* BaSrCuO2Br (R-3m), m/n superlattice, m = 2, n = 2: PBE+D3(BJ) average electron effective mass 1.01 m0
* ZnGeAsP (P-4), 2 + 2 superlattice: HSE06@PBE calculated energy band gap 1.63 eV
* WS2, sheet, two layers, turned 180°, S over W: LDA valence band maximum below the vacuum level 5.50 eV
* NiRuGeSi (P1), m/n superlattice, m = 4, n = 4: PBE crystal density 8.217 g/cc, average nearest-neighbor distance ⟨dNN⟩ 2.390 Å, a-axis lattice constant 4.683 Å, unit-cell parameter b 4.733 Å, lattice parameter c 9.502 Å, mean interatomic distance between ruthenium and its 13 nearest neighbouring atoms 2.735 Å
* Pt (Fm-3m): PBEsol (remark: doubtful) electronic DOS in a window of about ±0.4 eV centered on the Fermi energy 1.552 states/eV per atom
* ZrN (zirconium nitride) (P63/mmc): PBEsol electronic DOS in a window of about ±0.4 eV centered on the Fermi energy 0.369 states/eV per atom
* TaWMo (Fmm2): PBE electronic DOS in a window of about ±0.4 eV centered on the Fermi energy 0.498 states/eV per atom
* HfCoNi (Imma), m/n superlattice, m = 1, n = 1: PBE crystal density 12.01 g/cc, average nearest-neighbor distance ⟨dNN⟩ 2.568 Å, a-axis lattice constant 4.837 Å, unit-cell parameter b 4.893 Å, lattice parameter c 6.920 Å, mean interatomic distance between nickel and its 6 nearest neighbouring atoms 2.432 Å
* zinc-blende AlP (F-43m): PBE+D3 V/N 20.7 Å³/atom
* BaSrO4 (Pmmn), 2 + 2 superlattice: SevenNet-0 (machine-learned potential) bulk modulus K 68 GPa
* BaNi2P2 (I4/mmm): WC (remark: doubtful: it includes the strain energy of another functional's geometry) E_f -0.83 eV/atom
* HCdOCl (P63mc): r2SCAN+D3(BJ) (remark: doubtful) orientationally averaged effective hole mass (harmonic average) 1.739 m0
* CrPCl, 2D form, parallel bilayer, P-on-Cl stacking: HSE06 net spin moment 0.67 μB per atom
* FeCoPt2Pd2Ni2 (Pmmm), m/n superlattice, m = 1, n = 1: PBEsol electronic DOS in a window of about ±0.4 eV centered on the Fermi energy 1.220 states/eV per atom, spin polarization near the Fermi level -59.01 %, largest single-site spin moment (m_max) 3.159 μB
* orthorhombic palladium monosilicide: r2SCAN E_f -0.51 eV/atom; vs experiment: formation enthalpy = -0.299 eV/atom (298 K)
* BiSbTe3, 2D form: HSE06 calculated energy band gap 1.21 eV
* InTe (indium monotelluride), 2D form, parallel bilayer, Te-on-Te stacking: PBE+D3(BJ) calculated energy band gap 1.25 eV
* rock-salt silver chloride: PET-MAD-S 1.6+D3(BJ) (machine-learned potential) E_f -0.66 eV/atom; vs experiment: formation enthalpy = -127 kJ/mol (298.15 K)
* GeC3 (P-4m2): PBE V/N 8.7 Å³/atom
* GaSe (gallium selenide), 2D form, two monolayers stacked with a 180° twist, selenium over hollow sites: HSE06@PBE calculated minimum vertical band gap 2.235 eV
* Bi2SSe2, 2D form, double layer, interlayer rotation 180°, Se at the Bi top site: HSE06+D3(BJ) EA 4.94 eV
* NaLiTaNbO6 (R3), m/n superlattice, m = 1, n = 1: LDA V/N 11.0 Å³/atom
* Nb2S2TeSe (R3m), m/n superlattice, m = 2, n = 2: rev-vdW-DF2 electronic DOS in a window of about ±0.4 eV centered on the Fermi energy 0.749 states/eV per atom
* SrMnO3 (strontium manganite) (P63/mmc): r2SCAN E_f -2.58 eV/atom